| crystal | symmetry | case | theory | remark | result |
|---|---|---|---|---|---|
| monoclinic MnScCl5 | C2/c, #15 | - | PBEsol | without LO-TO splitting | highest optical phonon frequency at Γ 340 cm-1 |
| tetragonal AlFe4Si3 | P4/mmm, #123 | -0.8% biaxial strain in the (100) plane | r2SCAN | - | 589 nm reflectivity 45.65 %; index of refraction at 589 nm 4.008; k at 589 nm 2.101; index of refraction at 193 nm 3.095; k at 193 nm 1.743 |
| cubic PdPtMn6 | Fm-3m, #225 | - | PBEsol | - | mass density 11.40 g/cc; nearest-neighbor distance averaged over all atoms 2.533 angstrom; lattice parameter a 7.164 angstrom; average distance from the Mn site to its 12 nearest neighbors 2.533 angstrom |
| rhombohedral TiBi2CaO6 | R3, #146 | - | PBEsol | - | average electron effective mass 1.44 mₑ |